Formula & Case & Method & Remark & Result \\
\hline
SiH3SiH2 on NiSi(111), Ni/Si-terminated, precovered with EtCp at 1.9 nm⁻² & 1.54 nm² cell & rev-vdW-DF2 & this method missed its lab check on clean surfaces & formation energy (against SiH4(g) and H2(g)) -1.03 eV \\
Mg in place of one Zr atom 4.3 Å below the Si-terminated ZrSi2(021) surface & axes c < a < b & r2SCAN+rVV10 on rescaled rev-vdW-DF2 geometries & the same calculation in rev-vdW-DF2 missed its lab check on pure metals & substitution energy (Mg taken from solid Mg, Zr returned to solid Zr) 3.33 eV; segregation energy (from the like site 4.6 Å deep, negative if this site is favored) 0.11 eV \\
amorphous Ga-Zn oxide (Ga:Zn = 1:2) & Ga atom (bonded to 4 O; 3.30 Å from the defect) at an O vacancy (charge 0; the missing O was bonded to 1 Ga and 3 Zn; nearest metals Zn at 1.7 Å, Zn at 1.8 Å, Zn at 1.9 Å, Ga at 3.0 Å and Zn at 3.2 Å) & LAK on r2SCAN geometries & such values missed their lab check; a learned potential made the glass; includes a lasting rearrangement of the glass & quadrupole coupling C_Q of ⁷¹Ga -9.7 MHz \\
reaction 3 Al(C2H5)3(g) + 2 Ni(CO)4(g) → Ni2Al3(s) + 9 C2H4(g) + 8 CO(g) + 9/2 H2(g) & - & optB88-vdW//rev-vdW-DF2 & this method missed its lab check, putting depositions too far uphill & electronic reaction energy 10.52 eV; reaction free energy with each gas at 1 bar (200 °C) -1.33 eV; reaction free energy with each gas at 1 bar (300 °C) -3.45 eV; reaction free energy with each gas at 1 bar (400 °C) -5.56 eV \\